{"formula": "Ga4Fe4N", "sg": "I4/mmm", "xc": "SevenNet-0 (machine-learned potential)", "remark": "doubtful: the cell and its end members may not have kept one structure", "ΔE_mix vs. I4/mmm Fe8N and I4/mmm Ga8N [meV atom⁻¹]": -7.543}